Simulation summary

Q: What does r2SCAN give for MnInTiSe3 (space group P21/m)?
A: The EFG tensor eigenvalue Vzz for Mn is 3.75 ×10²¹ V/m², the asymmetry parameter of the electric field gradient at Mn is 0.59, the absolute value of the nuclear quadrupole coupling constant of manganese is 29.9 MHz, the highest zero-field quadrupole resonance frequency of the Mn nuclei is 8.47 MHz, the EFG tensor eigenvalue Vzz for In is -2.77 ×10²¹ V/m² and the asymmetry parameter of the electric field gradient at In is 0.71.

Q: What does r2SCAN give for Sc2RuSn2 (space group C2/m)?
A: The optical absorption per unit volume of a small spherical particle in water between 400 and 700 nm is 15 μm²/μm³ and the optical absorption per unit volume of a small spherical particle in water between 700 and 1350 nm is 5.1 μm²/μm³.